Computed values

At the HSE06 with spin-orbit coupling level, CuBiTeSe in R3m shows a HSE06 separation of the Weyl nodes closest to the Fermi level of 0.00 Å⁻¹ and a log10 of the conduction electron concentration in cm⁻³ at room temperature (HSE06) of 17.9.